Task: estimate the HSE06 result for a neutral Se vacancy in Sn2SSe (space group R3m) (28-atom cell).
Answer: calculated widest gap near the Fermi level 0.520 eV and calculated gap between filled and empty levels 0.520 eV

Q: What does DD-RSH-CAM give for a neutral mercury-site vacancy (VHg) in β-HgB4O7 (48-atom cell)?
A: The calculated widest gap near the Fermi level is 4.269 eV, the calculated gap between filled and empty levels is 3.356 eV, the net spin moment of the cell is 2 μB and the largest spin moment on one atom is 0.478 μB.

Task: estimate the LDA result for a neutral cesium-site vacancy (VCs) (4-fold site) in cesium zinc arsenide (Cs4ZnAs2) (space group R-3m) (28-atom cell).
Answer: calculated widest gap near the Fermi level 0.617 eV and calculated gap between filled and empty levels 0.000 eV

Q: What does RS-DDH give for CdMgGe2P4 (space group I-4)?
A: The calculated widest gap near the Fermi level is 1.983 eV and the calculated gap between filled and empty levels is 1.983 eV.

Task: estimate the TASK result for a sheet of HfTeSe4.
Answer: calculated widest gap near the Fermi level 1.585 eV and calculated gap between filled and empty levels 1.585 eV

Task: estimate the HSE06 result for a vanadium atom occupying a chromium lattice site in ScAgH4Cr2O10 (space group P-1) (1 in 6) (remark: doubtful: the cell isn't fully relaxed).
Answer: calculated widest gap near the Fermi level 1.615 eV, calculated gap between filled and empty levels 1.515 eV, net spin moment of the cell 1 μB and largest spin moment on one atom 0.527 μB

Q: What does B3LYP give for P substituting for N in Y2CN2O2 (space group P-3m1) (1 in 18)?
A: The calculated widest gap near the Fermi level is 5.056 eV and the calculated gap between filled and empty levels is 5.056 eV.

Q: What does PBEsol give for ordered ZnS0.5Se0.5 (space group Cm)?
A: The calculated widest gap near the Fermi level is 1.432 eV and the calculated gap between filled and empty levels is 1.432 eV.

Q: What does DD-r²SCANH give for Rb substituting for Sr in scheelite-type SrMoO4 (space group I41/a) (1 in 4)?
A: The calculated widest gap near the Fermi level is 4.640 eV, the calculated gap between filled and empty levels is 1.222 eV, the net spin moment of the cell is 1 μB and the largest spin moment on one atom is 0.240 μB.

Q: What does LDA+U give for a lithium atom occupying a lead lattice site (LiPb) in uranium lead oxide (UPbO4) (space group Pbcm) (1 in 4)?
A: The calculated widest gap near the Fermi level is 2.374 eV and the calculated gap between filled and empty levels is 0.000 eV.

Task: estimate the r²SCAN+D3(BJ) result for a magnesium atom occupying an aluminum lattice site (MgAl) in AlSBr (space group C2/m) (1 in 12).
Answer: calculated widest gap near the Fermi level 3.321 eV and calculated gap between filled and empty levels 0.363 eV

Task: estimate the r²SCAN+D3(BJ) result for a neutral S-on-Se antisite in SnPtS3Se (space group Cm) (36-atom cell).
Answer: calculated widest gap near the Fermi level 0.761 eV and calculated gap between filled and empty levels 0.761 eV